formula  theory  remark  E_m of the substitutional Ge–Au vacancy pair along [1-10] [eV]  E_m of the substitutional Ge–Au vacancy pair along [11-4] [eV]  E_m^[1-10] (Ge interstitial/interstitialcy) [eV]
Ge diffusion along the Σ9 (221)[1-10] symmetric tilt grain boundary in fcc Au  r2SCAN meta-GGA  this method missed its lab check  0.25  0.40  0.36